## Cd8S2Se3Te3 in Pm
PBE0@PBE results
calculated lowest direct bandgap: 1.533 eV

## AgMo2KC2 in P-6m2
RPBE results
mean density of states in a window of roughly ±0.2 eV centred on EF: 0.655 states/eV per atom

## zirconium(IV) selenide in I41/amd
LDA results
mean density of states in a window of roughly ±0.2 eV centred on EF: 0.103 states/eV per atom

## sodium monoxide in Pn-3m
PBE results
enthalpy of formation: -0.96 eV per atom
experimental value: Na2O (α, cubic): formation enthalpy -418 kJ/mol (298 K)

## W2NaK3O6 in P-3
MS2 results
harmonic average of the effective mass of holes over crystal directions: 3.115 m_0

## Pb5CdS6 in Cmm2
PBEsol results
calculated band-gap energy: 0.23 eV

## Al4AsSb3 in P-43m
r2SCAN results
enthalpy of formation: -0.34 eV per atom

## rock salt yttrium monobismuthide in Fm-3m
PBE results
atomic volume: 31.7 Å³/atom